Simulation summary

formula  symmetry  method  result
AuH5Rb2  I4mm, tetragonal  DFT (PBEsol)  C33 21.15 GPa; C44 7.00 GPa; Voigt-Reuss-Hill Poisson ratio ν_VRH 0.285; vL (polycrystal) 2.340 km/s; aggregate shear-wave velocity VS 1.283 km/s; Debye temperature derived from elastic moduli 158.8 K
MgCd2Te3  P-3m1  DFT (PBEsol)  C33 77.99 GPa; C44 27.05 GPa; Voigt-Reuss-Hill Poisson ratio ν_VRH 0.314; vL (polycrystal) 3.593 km/s; aggregate shear-wave velocity VS 1.871 km/s; Debye temperature derived from elastic moduli 208.4 K
FeTi2V3  R-3m, rhombohedral  DFT (PBEsol)  C33 272.8 GPa; C44 71.81 GPa; Voigt-Reuss-Hill Poisson ratio ν_VRH 0.345; vL (polycrystal) 6.637 km/s; aggregate shear-wave velocity VS 3.227 km/s; Debye temperature derived from elastic moduli 451.2 K
GaInIr2  P4/mmm, tetragonal  hybrid DFT (HSE06)  C33 294.2 GPa; C44 86.59 GPa; Voigt-Reuss-Hill Poisson ratio ν_VRH 0.328; vL (polycrystal) 4.654 km/s; aggregate shear-wave velocity VS 2.353 km/s; Debye temperature derived from elastic moduli 317.0 K
CCuIrSr2  P4/mmm, tetragonal  DFT (PBEsol)  C33 379.3 GPa; C44 15.76 GPa; polarization-averaged intraband plasma energy 4.242 eV; unscreened plasma energy in the basal plane 2.209 eV; bare c-axis plasma frequency ωp,c 6.651 eV; ρ0λ averaged over transport directions 18.65 10⁻¹⁶ Ω m²
Y2InCu3  P4mm  DFT (PBEsol)  C33 134.0 GPa; C44 42.23 GPa; polarization-averaged intraband plasma energy 4.010 eV; unscreened plasma energy in the basal plane 4.474 eV; bare c-axis plasma frequency ωp,c 2.863 eV; ρ0λ averaged over transport directions 14.55 10⁻¹⁶ Ω m²
Au3GeS4  I-42m, tetragonal  hybrid DFT (HSE06)  C33 92.23 GPa; C44 27.02 GPa; Voigt-Reuss-Hill Poisson ratio ν_VRH 0.396
LiMoNaO4  I-4, tetragonal  DFT (PBEsol)  C33 35.96 GPa; C44 10.29 GPa; Voigt-Reuss-Hill Poisson ratio ν_VRH 0.376; vL (polycrystal) 3.810 km/s; aggregate shear-wave velocity VS 1.697 km/s; Debye temperature derived from elastic moduli 225.7 K
Al3PtSi2Y3  P-62m, hexagonal  SG4  C33 208.4 GPa; C44 103.1 GPa; Voigt-Reuss-Hill Poisson ratio ν_VRH 0.224; vL (polycrystal) 5.917 km/s; aggregate shear-wave velocity VS 3.527 km/s; Debye temperature derived from elastic moduli 436.5 K
KMg2BO3Br2  R32  DFT (PBEsol)  C33 27.79 GPa; C44 5.49 GPa; highest Γ-point phonon frequency of the simulation cell 1256 cm^-1; Voigt-Reuss-Hill Poisson ratio ν_VRH 0.320; vL (polycrystal) 4.369 km/s; aggregate shear-wave velocity VS 2.248 km/s
YIrGa5  P4/mmm  hybrid DFT (HSE06)  C33 177.3 GPa; C44 48.48 GPa; Voigt-Reuss-Hill Poisson ratio ν_VRH 0.267; vL (polycrystal) 4.547 km/s; aggregate shear-wave velocity VS 2.563 km/s; Debye temperature derived from elastic moduli 322.8 K
C3Si2Sn3  P3m1, trigonal  DFT (PBEsol)  C33 243.2 GPa; C44 40.53 GPa; Voigt-Reuss-Hill Poisson ratio ν_VRH 0.307; Vickers hardness HV from an empirical formula 7.510 GPa; vL (polycrystal) 5.627 km/s; aggregate shear-wave velocity VS 2.972 km/s